First-principles data

4-coordinated vacancy neighboring one dopant atom in Ti-doped polar HfO₂ for Δμ(O) = −3 eV by VASP (PBEsol, Makov-Payne) => thermodynamic trap depth for the first electron 1.87 eV, first-electron relaxation energy 1.01 eV, optical trap energy of the first electron 2.88 eV